First-principles data

[CeF4(OH)(H2O)]2- (solvent: water), octahedral coordination, spin doublet by B3LYP-D4/C-PCM with no outer waters => shortest Ce–F bond length 2.281 angstrom, largest cerium–fluorine bond distance 2.316 angstrom, Ce–OH bond length 2.332 angstrom, Ce–O distance to the aqua ligand 2.740 angstrom